1. scandium sulfide ScS (P6$_3$/mmc), (10$\bar{1}$0) surface plane: r2SCAN meta-GGA surface energy 0.97 J/m²
2. HgMgSi$_2$As$_4$ (I$\bar{4}$), substitutional Ge impurity at the As site (Ge$_{As}$): the study of a defect (r2SCAN, along one configuration coordinate) defect's Huang-Rhys factor 8.7, room-temperature width of the acceptor's emission band 0.26 eV
3. CrLaOS$_2$ (Pnma): r2SCAN+rVV10 shear modulus 55 GPa, Young's modulus 140 GPa
4. yttrium palladium antimonide YPdSb (P4/nmm), (001) surface plane: r2SCAN meta-GGA work function 2.98 eV
5. Ag2Al2TeSe3 (C2): G0W0 with spin-orbit coupling computed band gap 2.42 eV
6. KNa$_2$Bi intermetallic (Fm$\bar{3}$m): r2SCAN meta-GGA shear modulus 13 GPa, Young's modulus 32 GPa
7. cesium lead chloride Cs$_4$PbCl$_6$ (R$\bar{3}$c): r2SCAN+rVV10 volume 37.0 Å³ per atom
8. ordered W$_{0.8125}$Mo$_{0.1875}$ (Amm2): r2SCAN meta-GGA mean energy of a set of vacancies 3.47 eV
9. TcAl6 (Cmcm): DFT-LDA shear modulus 72 GPa, Young's modulus 179 GPa
10. barium zinc niobium oxide Ba$_3$ZnNb$_2$O$_9$ (P$\bar{3}$m1): PBE0 computed least direct gap 5.41 eV, density 6.54 g/cm³, energy above competing phases -18 meV/atom [lab value: density = 6.511 g/cm³ (1:2 ordered hexagonal perovskite, theoretical density from lattice parameters)]
11. post-perovskite PtCaO$_3$: HSE06 hybrid DFT computed least direct gap 3.22 eV, computed band gap with spin-orbit coupling 3.15 eV
12. niobium vanadium oxide NbV$_3$O$_{10}$ (P$\bar{4}$m2): r2SCAN+rVV10 formation energy -2.52 eV per atom
13. TaGa intermetallic (P4/mmm): r2SCAN meta-GGA formation energy -0.15 eV per atom
14. KAlMo2O8 (P-3m1): HSE06 hybrid DFT computed least direct gap 5.40 eV
15. LaCu$_2$Ga$_3$ intermetallic (P6/mmm): r2SCAN meta-GGA bulk modulus 97 GPa
16. scandium iron germanide ScFe$_6$Ge$_6$ (P6/mmm), neutral Fe monovacancy (V$_{Fe}$): r2SCAN meta-GGA change of the net moment by a vacancy 3.08 μB